First-principles data

At the r2SCAN+rVV10 with HSE06 band edges level, a monoclinic SrBi2O4(100)/SiC(110) [F-43m] junction shows a valence offset (film less substrate) of -0.894 eV and a conduction offset (film less substrate) of 0.416 eV.
According to r2SCAN+rVV10 with HSE06 band edges, a NaCl-type NaI(110)/cubic Mg2Si(110) junction has a valence offset (film less substrate) of -3.27 eV and a conduction offset (film less substrate) of 0.664 eV.
According to r2SCAN+rVV10 with HSE06 band edges, P63mc MgTe(10-10) on Immm CsS(010) has a valence offset (film less substrate) of -0.116 eV and a conduction offset (film less substrate) of 0.294 eV.
According to r2SCAN+rVV10 with HSE06 band edges, an InSe(0001) [P6_3/mmc]/orthorhombic Ag2BaSnSe4(010) junction has a valence offset (film less substrate) of -0.736 eV and a conduction offset (film less substrate) of -0.487 eV.
According to r2SCAN+rVV10 with HSE06 band edges, a hexagonal MoSe2(0001)/tetragonal LuPO4(100) junction has a valence offset (film less substrate) of 3.37 eV and a conduction offset (film less substrate) of -3.52 eV.
According to r2SCAN+rVV10 with HSE06 band edges, I41/amd ZrSiO4(100) on I41/a HfGeO4(112) has a valence offset (film less substrate) of -0.370 eV and a conduction offset (film less substrate) of -0.123 eV.
At the r2SCAN+rVV10 with HSE06 band edges level, Pnma YAlO3(001) on Fd-3m Si(110) shows a valence offset (film less substrate) of -4.52 eV and a conduction offset (film less substrate) of 1.72 eV.
At the r2SCAN+rVV10 with HSE06 band edges level, a trigonal La2O3(01-11)/tetragonal Th2N2Te(101) junction shows a valence offset (film less substrate) of -2.65 eV and a conduction offset (film less substrate) of 0.580 eV.
According to r2SCAN+rVV10 with HSE06 band edges, a B1 MgO(100)/chalcopyrite MgGeP2(001) junction, coincidence cell 2 has a valence offset (film less substrate) of -1.05 eV and a conduction offset (film less substrate) of 3.56 eV.
According to r2SCAN+rVV10 with HSE06 band edges, Fm-3m CaS(100) on P-43m Cu3TaSe4(100) has a valence offset (film less substrate) of -0.0891 eV and a conduction offset (film less substrate) of 0.912 eV.
According to r2SCAN+rVV10 with HSE06 band edges, a hexagonal WS2(0001)/rhombohedral B6As(01-12) junction has a valence offset (film less substrate) of 1.80 eV and a conduction offset (film less substrate) of -0.0857 eV.
According to r2SCAN+rVV10 with HSE06 band edges, a cubic SrCl2(111)/rhombohedral InGaZnO4(11-20) junction has a valence offset (film less substrate) of -0.428 eV and a conduction offset (film less substrate) of 3.23 eV.
At the r2SCAN+rVV10 with HSE06 band edges level, F-43m AlP(110) on Ia-3 Y2O3(110) shows a valence offset (film less substrate) of 3.08 eV and a conduction offset (film less substrate) of -0.334 eV.
According to r2SCAN+rVV10 with HSE06 band edges, a trigonal SiO2(01-11)/hexagonal CdSe(11-20) junction has a valence offset (film less substrate) of -2.91 eV and a conduction offset (film less substrate) of 3.50 eV.
At the r2SCAN+rVV10 with HSE06 band edges level, P42/mnm MgF2(110) on Fm-3m CaF2(111), fit 2 shows a valence offset (film less substrate) of -0.776 eV and a conduction offset (film less substrate) of -0.637 eV.
According to r2SCAN+rVV10 with HSE06 band edges, a rhombohedral Ba2PCl(10-14)/cubic CdTe(100) junction has a valence offset (film less substrate) of -0.409 eV and a conduction offset (film less substrate) of 0.115 eV.